Formula; Space group; Method; Result
tetragonal Tl3CoBr5; I4/mcm; r2SCAN+U+rVV10 shifted to the HSE06 gap; "direct absorption edge (α = 1 μm⁻¹) 3.31 eV; theoretical onset–gap separation (E_onset − E_gap) 0.15 eV; direct absorption edge (α = 10 μm⁻¹) 4.50 eV; direct absorption coefficient at 589 nm 0.00 per μm; ideal solar cell efficiency η (thickness L = 0.5 μm, direct absorption) 2.2 %"
Fe2Co3; R-3m; DFT-r2SCAN; Fermi-level density of states 0.50 per eV per atom